First-principles data

When CdZnTe2 (R3m) is calculated with DFT (PBE), the energy relative to the P-4m2 structure is 7.00 meV/atom. When orthorhombic HfO4Sn (Cmmm) is calculated with DFT (PBEsol) (remark: doubtful: it includes the strain energy of another functional's geometry), the energy relative to the P-4m2 structure is -67.32 meV/atom. We ran TPSS on M-O4TaY (remark: doubtful: it includes the strain energy of another functional's geometry) and found that its energy relative to the P-4m2 structure is -202.5 meV/atom. When trigonal Cd2SeTe (P3m1) is calculated with bond-order (force field), the energy relative to the P-4m2 structure is 9.21 meV/atom. When tetragonal AlO4Ta (I41/a) is calculated with DFT (PBEsol) (remark: doubtful: it includes the strain energy of another functional's geometry), the energy relative to the P-4m2 structure is -146.8 meV/atom. When monoclinic O4ScTa (C2/c) is calculated with DFT (PBEsol) (remark: doubtful: it includes the strain energy of another functional's geometry), the energy relative to the P-4m2 structure is -74.25 meV/atom. When rhombohedral MgO2Zn (R-3m) is calculated with DFT (PBE), the energy relative to the P-4m2 structure is 28.94 meV/atom.